Simulation summary

Calculations on Ag₂BaSi₂ in I4/mmm with HSE12s+SOC yield a softest optical mode frequency at q = 0 (negative if unstable) of 71.60 1/cm.
Calculations on GaAg₃Ba₂ in Pmm2 with DFT (LDA) (remark: doubtful: it includes the strain energy of another functional's geometry) yield an enthalpy of formation of -0.25 eV atom⁻¹.
Calculations on ordered ZrS₁.₅Se₀.₅ in Pm with r2SCAN+rVV10 yield a me* of 0.62 mₑ.
With DFT-r2SCAN, we obtain for GaPtRhMn in F4̄3m a softest optical mode frequency at q = 0 (negative if unstable) of 149.2 1/cm.
Calculations on ordered ZnS₀.₂₅Se₀.₇₅ in P3m1 with DFT-PBEsol yield a static dielectric constant ε0 of 9.8.
Calculations on KAu2PSe4 in I222 (at 6 GPa) with DFT-HSE06 yield a calculated smallest direct gap of 0.660 eV.
Calculations on RuB (ruthenium monoboride) in P6̄m2 with WC yield a mean density of states in a window of roughly ±0.2 eV centred on EF of 0.280 states/eV per atom and a Fermi velocity averaged over the Fermi surface of 6.544 10⁵ m/s.
With DFT-r2SCAN, we obtain for TaAlSrBaO₆ in F4̄3m a me* of 0.88 mₑ.
Calculations on GaLiC in F4̄3m (at the lattice parameters of LiAlC) with PBEsol+D3(BJ) yield a calculated smallest direct gap of 2.291 eV.
With HSE06+D3, we obtain for BiSeCl in P63mc (on the lattice of BiSeBr) a calculated band gap Eg of 2.08 eV.
Calculations on Hg₂Mg₂Ca in I4/mmm with MS0 yield a mean density of states in a window of roughly ±0.2 eV centred on EF of 0.490 states/eV per atom.
Calculations on ScGeNO₂ in Imma with DFT-PBEsol yield a direction-averaged hole mass mh (harmonic mean) of 0.677 mₑ.
With DFT-HSE06, we obtain for Heusler AlCu₂Ti (+1.6% (001) biaxial strain) (remark: without LO-TO splitting) a highest phonon wavenumber at q = 0 (without LO–TO splitting) of 304 1/cm.
Calculations on CdY₂La in Pmm2 (at the lattice parameters of LaY₂In) with MS-PBEl yield a mean density of states in a window of roughly ±0.2 eV centred on EF of 1.198 states/eV per atom and a Fermi velocity averaged over the Fermi surface of 2.360 10⁵ m/s.
Calculations on Al₃CuAu₂ in P3̄m1 with DFT-PBEsol yield a softest optical mode frequency at q = 0 (negative if unstable) of 13.19 1/cm.
Calculations on ordered Mo₀.₂₅W₀.₇₅ in P4/mmm with AM05+SOC yield a mean density of states in a window of roughly ±0.2 eV centred on EF of 0.458 states/eV per atom and a Fermi velocity averaged over the Fermi surface of 5.429 10⁵ m/s.